Simulation summary

1. Si2Cl6 adsorbed on bare Pt(111), coverage 0.94 per nm², intact: rev-vdW-DF2 (remark: the same calculation in r2SCAN+rVV10 missed its lab check; at best metastable, as a reacted form is lower in r2SCAN+rVV10) adsorption energy (negative if bound) -0.67 eV
2. CO2 on GaN(0001) terminated by a 3:1 mix of NH2 and NH3 on the top Ga atoms, adsorbed without dissociation, 0.95/nm²: r2SCAN+rVV10 (remark: not checked against measurements; the slab has an unscreened polarization field; at best metastable, as a reacted form is lower in r2SCAN+rVV10) adsorption energy (negative if bound) -0.24 eV
3. NiCp(NO) adsorbed on Ni-terminated δ-Ni2Si(100) (axes b < a < c) precovered with 4.8 I per nm², cell cross-section 1.05 nm^2: r2SCAN+rVV10//rev-vdW-DF2 (remark: the same calculation in rev-vdW-DF2 missed its lab check on clean surfaces) adsorption energy (negative if bound) -1.79 eV
4. SiHCl3 adsorbed on the Si-terminated Mo3Si(110) surface pre-covered by 17.7 Mo nm⁻², cell cross-section 1.35 nm^2: optB88-vdW//rev-vdW-DF2 (remark: the same calculation in rev-vdW-DF2 missed its lab check on clean surfaces; an adsorbed state may be short-lived; it may split as it lands) adsorption energy (negative if bound) -1.28 eV, change in adsorption energy from the clean surface (positive if weaker) -0.72 eV
5. SiF4 adsorbate on a bare β-Ga2O3(010) slab, adsorbed without dissociation, 0.73/nm²: ωB97M-V//r2SCAN+rVV10 (remark: not checked against measurements; the surface is metastable, as it has a lower form; at best metastable, as a reacted form is lower in r2SCAN+rVV10) adsorption energy (negative if bound) -2.25 eV
6. Sn(NMe2)4 adsorbed on hydroxylated rutile SnO2(110), with 4.7 terminal OH and 4.7 bridging OH per nm², adsorbed without dissociation, 0.78/nm²: r2SCAN+rVV10 (remark: not checked against measurements; depends on the slab's thickness; at best metastable, as a reacted form is lower in r2SCAN+rVV10) adsorption energy (negative if bound) -1.02 eV
7. vtms adsorbed on Al/Cu-terminated θ-CuAl2(101), vtms: vinyltrimethylsilane, SiC5H12: rev-vdW-DF2 (remark: this method missed its lab check) adsorption energy (negative if bound) -0.89 eV, formation energy (against CH4(g), SiH4(g) and H2(g)) 2.25 eV
8. SiH(NMe2)3 adsorbed on Si0.5Ge0.5(100), with OH on each dimer's Si and H on its Ge, on alternate sides of the row, adsorbed without dissociation, 0.82/nm²: r2SCAN+rVV10 (remark: not checked against measurements; one random arrangement of the alloy) adsorption energy (negative if bound) -0.85 eV
9. atomic Cl adsorbed on Si-terminated MnP-type RhSi(011) (axes b < a < c) precovered with 12.6 Si per nm², 1.58 nm² cell: r2SCAN+rVV10//rev-vdW-DF2 (remark: the same calculation in rev-vdW-DF2 missed its lab check on clean surfaces; the surface itself rearranges; the search may have missed a lower arrangement of the layer) adsorption energy (negative if bound) -3.56 eV, change in adsorption energy from the clean surface (positive if weaker) 0.17 eV
10. ZrCp(NMe2)3 adsorbed on bare In0.5Ga0.5As(110), coverage 0.51 per nm², intact: ωB97M-V//r2SCAN+rVV10 (remark: the same calculation in r2SCAN+rVV10 missed its lab check; the alloy is an ordered stand-in) adsorption energy (negative if bound) -1.75 eV
11. C2H2_ads on iridium (100): rev-vdW-DF2 (remark: this method missed its lab check) adsorption energy (negative if bound) -3.71 eV, formation energy (against CH4(g) and H2(g)) 0.79 eV
12. Ni(CH2CHCH2)2 adsorbed on Al/Ni-terminated NiAl(110) precovered with 12.8 Al per nm², 0.94 nm² cell: RPBE//rev-vdW-DF2 (remark: the same calculation in rev-vdW-DF2 missed its lab check on clean surfaces; the surface itself rearranges) adsorption energy (negative if bound) -0.84 eV
13. InMe3 adsorbed on α-cristobalite SiO2(101) with 4.9 Cl per nm², coverage 0.61 per nm², intact: ωB97M-V//r2SCAN+rVV10 (remark: not checked against measurements) adsorption energy (negative if bound) -0.51 eV
14. SiH2I2 adsorbed on the Si-terminated NbSi2(10-12) surface pre-covered by 5.2 I nm⁻², cell cross-section 1.53 nm^2: rev-vdW-DF2 (remark: this method missed its lab check on clean surfaces; the surface itself rearranges) adsorption energy (negative if bound) -0.70 eV
15. HCl* on Al-terminated D0₂₃ (tI16) ZrAl3(110): r2SCAN+rVV10//rev-vdW-DF2 (remark: the same calculation in rev-vdW-DF2 missed its lab check) adsorption energy (negative if bound) -0.25 eV
16. N2 adsorbed on Rh(111) precovered with 3.0 PF3 per nm², 1.01 nm² cell: rev-vdW-DF2 (remark: this method missed its lab check on clean surfaces) adsorption energy (negative if bound) -0.66 eV, change in adsorption energy from the clean surface (positive if weaker) -0.03 eV